First-principles data

Calculations on a freestanding (110) thin film (t = 0.68 nm) of MoSi2 (moly disilicide) (I4/mmm) (3 layers of atoms, upper face decorated with ordered chlorine adatoms (5.6 nm⁻²), J ∥ [1-10], T = 300 K) with r²SCAN (remark: not checked against measurements) yield a ballistic conductance per width (Fermi level shifted by -0.2 eV) of 2.81 G₀/nm, a ballistic conductance per width (Fermi level shifted by -0.1 eV) of 4.17 G₀/nm, a ballistic conductance per width (Fermi level shifted by +0.1 eV) of 5.26 G₀/nm and a ballistic conductance per width (Fermi level shifted by +0.2 eV) of 4.70 G₀/nm.

Calculations on Co at the Σ5 (310)[001] symmetric tilt grain boundary in fcc Rh (substitutional at Rh site, 1.09 solute atoms/nm²) with LDA + Landauer transport (remark: the same calculation in r2SCAN missed its lab check on pure metals' clean boundaries; what a magnetic solute adds depends strongly on the functional; may not be converged) yield a specific resistance added to the clean boundary's of -0.008 fΩ m², a specific resistance of 0.534 fΩ m², a mean electron reflection probability of 55.7 % and a Landauer conductance per area of 1.043 ×10¹⁵ S/m².

With r2SCAN-D4//ωB97X-D3(BJ), we obtain for dissociative electron attachment to gas-phase SbO2Cl yielding O⁻ and SbOCl (remark: not checked against measurements) a thermochemical threshold energy at 0 K of 0.85 eV.

With HISS, we obtain for V_O with SH added, near the amorphous HfO2/amorphous In2O3 interface (0.6 Å into the a-In2O3 from interface 1) (remark: one site in one model; shallow levels aren't counted; the passivant doesn't stay bonded at the defect; includes a wider rearrangement of the stack) a stable charge with the Fermi level at the VBM of amorphous In2O3 of 3 e and a stable charge with the Fermi level at the CBM of amorphous In2O3 of 1 e.

Calculations on O_Se in free-standing monolayer 1T-ZrSe2 with rev-vdW-DF2 yield a most stable charge with Fermi level in mid gap of 0.00 e.

With r2SCAN+rVV10, we obtain for a pseudomorphic Fe overlayer on Zn(0001) a lower principal misfit strain (positive if stretched) (against its own bcc (110)) of -9.1 %, a higher principal misfit strain (positive if stretched) (against its own bcc (110)) of 11.3 % and a biaxial misfit strain (positive if stretched) (against fcc (111) at the same volume per atom) of 2.0 %.

With ωB97X-D3(BJ), we obtain for the initial complex of RhCl(PF3)2 with Zn(C2H5)2 on the gas-phase ligand-exchange pathway to Rh(C2H5)(PF3)2 + Zn(C2H5)Cl (spin singlet) an entropy at 298 K and 1 bar relative to the separated reactants of -198.4 J/(mol K), a Rh-C distance (additional bond between the two reactants) of 2.45 Å, a Rh-C Mayer bond order (additional bond between the two reactants) of 0.25, a Rh-H distance (shorter additional bond between the two reactants) of 2.05 Å, a Rh-H Mayer bond order (shorter additional bond between the two reactants) of 0.16 and a Rh-H distance (longer additional bond between the two reactants) of 2.06 Å.

With ωB97M-V/SMD//B3LYP-D4, we obtain for the aqueous oxidation of the Si-Si bond of SiH2-SiH2 in the ring SiH2(SiH2)4 (a cluster model of amorphous silicon) by HO2⁻ (reactants plus 3 explicit H2O, etchant conc. 1 M, multistep oxidative route) (remark: this method missed its lab check) a Gibbs energy of the reactant complex relative to the separated reactants (25 °C) of 15.8 kJ/mol, a Gibbs energy of the first transition state relative to the separated reactants (Si-O forms, 25 °C) of 26.1 kJ/mol, a Gibbs energy of the intermediate relative to the separated reactants (adduct, 25 °C) of 12.7 kJ/mol, a Gibbs energy of the second transition state relative to the separated reactants (Si-O forms, Si-Si breaks, O-O breaks and H transfer, 25 °C) of 51.9 kJ/mol and a Gibbs energy of the product complex relative to the separated reactants (25 °C) of -495.0 kJ/mol.

Calculations on a W atom (in F5W; bonded to 5 F, and to 2 Mo of the surface) of the adsorbed product of the step WF6 → WF5* + F* on bare Mo(110) slab (θ = 0.89 nm⁻²) with r2SCAN ΔSCF on r2SCAN+rVV10 geometries (remark: its lab check passed, but had no case like this; its calibration, in a metal, may not carry over; the product may have lower forms; less sure for a transition metal in a compound) yield a core-level W 4f7/2 binding energy (from the Fermi level, calibrated to one measured line) of 32.88 eV.

Calculations on an O atom (bonded to 2 In and 1 Ga; 3.25 Å from the defect) at an O vacancy (charge +2; the missing O was bonded to 4 In; nearest metals In at 2.0 Å, In at 2.2 Å, In at 2.5 Å, Ga at 3.2 Å and In at 3.5 Å) in amorphous In-Ga oxide (In:Ga = 1:2) with LAK on r2SCAN geometries (remark: such values missed their lab check; a learned potential made the glass; includes a lasting rearrangement of the glass) yield a quadrupole coupling C_Q of ¹⁷O of 4.78 MHz.

Calculations on gaseous SiH2(PMe3) with PBE0-D3(BJ) yield a Si-H distance (centre to ligand) of 1.529 Å, a Si-P distance (centre to ligand) of 2.269 Å, an intrinsic atomic orbital charge on the central Si of -0.23 e and a Bader charge on the central Si of 1.31 e.

With r2SCAN+rVV10, we obtain for the reaction Nb-O + H2O → Nb-OH + H-O of one molecule with one Nb-O bond in amorphous Nb2O5 (at one 2.05 Å bond picked as typical, with the attacked Nb bonded to 7 O, and the leaving O to 2 Nb at an angle of 110° to the bond) (remark: this method missed its lab check on reaction energies; a learned potential made the glass; other bonds change too; the search is unsure in glasses with a metal; the attacked bond doesn't fully break) a free energy of reaction (each gas at 1 bar, 25 °C) of 0.16 eV, a free energy of reaction (each gas at 1 bar, 400 °C) of 0.80 eV and a free energy of reaction (each gas at 1 bar, 900 °C) of 1.61 eV.

With ωB97M-V//PBE0-D3(BJ), we obtain for the gas-phase reaction Se(NMe2)2 → Se(NMe2) + NMe2 (remark: not checked against measurements) a bond dissociation enthalpy at 298 K of 178.0 kJ/mol, a Gibbs energy of reaction at 298 K and 1 bar of 117 kJ/mol, a Gibbs energy of reaction at 500 K and 1 bar of 76 kJ/mol and a Gibbs energy of reaction at 700 K and 1 bar of 36 kJ/mol.

With CCSD(T)//ωB97X-D3(BJ), we obtain for the gas-phase dissociative electron attachment e⁻ + MgI(OH) → MgI⁻ + OH (remark: not checked against measurements) a thermochemical threshold energy at 0 K of 2.91 eV.

With transition-state theory on r2SCAN+rVV10, we obtain for MoCl5 adsorbed on a full inhibitor layer of bis(dimethylamino)dimethylsilane (bound by SiMe2(NMe2)2 + H* → SiC4H12N* + C2H7N; 2.0 per nm²) on amorphous TiO2 surface with an OH density of 4.1 nm⁻² (in-plane cell area 1.46 nm²) (remark: not checked against measurements; one patch of a glass that a learned potential made; the adsorbed precursor is ionized, so this holds only at about one per cell; with estimated vibrations) a Arrhenius activation energy of molecular desorption (400 °C) of 0.77 eV, a log10 of the prefactor of molecular desorption in s⁻¹ (400 °C) of 16.5, a log10 of the rate constant of molecular desorption in s⁻¹ (250 °C) of 9.1, a log10 of the rate constant of molecular desorption in s⁻¹ (400 °C) of 10.8 and a log10 of the rate constant of molecular desorption in s⁻¹ (550 °C) of 11.8.

Calculations on an isolated system of one neutral indium atom and one neutral tin atom (spin treatment: unrestricted, state: lowest found) with scalar-relativistic r2SCAN yield a net number of unpaired spins (0.9 Å apart) of 1, a net number of unpaired spins (1 Å apart) of 1, a net number of unpaired spins (1.1 Å apart) of 1, a net number of unpaired spins (1.2 Å apart) of 1, a net number of unpaired spins (1.3 Å apart) of 1 and a net number of unpaired spins (1.4 Å apart) of 1.